Computed values

Q: What does PBEsol give for the PdAuAg (100) surface [C2] (6.9 Å thick film)?
A: The DOS near EF (about ±0.2 eV) is 0.439 states/eV per atom.

Q: What does HSE06 give for the (110) surface of LaY4Ag [P4/mmm] (10.1 Å film)?
A: The DOS near EF (about ±0.2 eV) is 1.018 states/eV per atom.

Task: estimate the HSE06 result for MgLaCu2Ga2 [P-3m1].
Answer: DOS near EF (about ±0.2 eV) 0.470 states/eV per atom

Task: estimate the HISS result for a (001)-cut slab of Co2PtNi2 (thickness ≈ 8 Å, indexed as {110} in the underlying tetragonal cell, Mn substituted for the outermost Co).
Answer: DOS near EF (about ±0.2 eV) 0.129 states/eV per atom, spin polarization near the Fermi level 66.40 % and maximum atom-resolved spin moment 4.416 μ_B

Q: What does HSE06 give for the Ta8Zn (100) surface [I4/mmm] (9.6 Å thick film)?
A: The DOS near EF (about ±0.2 eV) is 0.487 states/eV per atom.

Task: estimate the HSE03 result for the CaScCu2Ge2 (11-20) surface [P-3m1] (8.4 Å thick film).
Answer: DOS near EF (about ±0.2 eV) 0.373 states/eV per atom

Task: estimate the mBEEF result for the IrRh3 (111) surface [Pm-3m] (10.9 Å thick film).
Answer: DOS near EF (about ±0.2 eV) 1.402 states/eV per atom

Task: estimate the HSE06 result for the Fe3Al2 (100) surface [Fdd2] (8.6 Å thick film) (remark: doubtful: the cells may differ in a second way, such as a distortion that only some of them made, so their differences needn't come from the stated change).
Answer: DOS near EF (about ±0.2 eV) 0.298 states/eV per atom, spin polarization near the Fermi level -5.56 % and maximum atom-resolved spin moment 3.093 μ_B

Q: What does PBEsol give for the PtSn4-type IrSn4 (010) surface (11.5 Å thick film)?
A: The DOS near EF (about ±0.2 eV) is 0.533 states/eV per atom.

Q: What does HSE03 give for the Ta2WC3 (001) surface [I4/mmm] (19.8 Å thick film)?
A: The DOS near EF (about ±0.2 eV) is 0.314 states/eV per atom.

Q: What does v2-sregTM give for the ZrCd (110) surface [P4/nmm] (8.7 Å thick film)?
A: The DOS near EF (about ±0.2 eV) is 0.873 states/eV per atom.

Task: estimate the HSE06 result for a (001)-cut slab of Ba3Ag2Sn2 (approximately 8 Å thick, indexed in the ordered unit cell, with Pb on the outermost Sn sites).
Answer: DOS near EF (about ±0.2 eV) 0.721 states/eV per atom